Nb2Mo2CN3 (P2/m), P substituting for N (site 2 of 3), 1 in 12
functional: PBEsol
substitutional energy: 3.5 eV

PbSnSTe (P21/m)
functional: HSE06
closest atom–atom distance: 2.706 Å

NiAu2 (C2/m)
functional: r2SCAN
magnetization M: 0.2 μB per atom

Mg2ZnNiO4 (Cmmm)
functional: r2SCAN
remark: not the ground state
ΔH_f: -2.2 eV atom⁻¹

Cd3Hg3S4Te2 (P3m1), point defect V(S)[0] (site 1 of 4), 48-atom cell, from the pure elements
functional: MACE-MPA-0 (machine-learned potential)
formation energy E_f: 2.7 eV

ordered InP0.5As0.5 (P-6m2), (11-20) slab, 5.8 Å film
functional: MS-B86bl
work function: 5.0 eV

Ni10As2Te3Se (Amm2)
functional: SevenNet-l3i5 (machine-learned potential)
remark: doubtful: it includes the strain energy of another functional's geometry
ΔE_mix vs. I4/mmm Ni5AsTe2 and I4/mmm Ni5AsSe2: -2.765 meV per atom

LiTaIrAl (F-43m), point defect V(Ir)[0], 32-atom cell
functional: r2SCAN
mean outward displacement of first-shell atoms from the defect site: -0.102 Å
maximum atomic displacement in the host lattice: 0.139 Å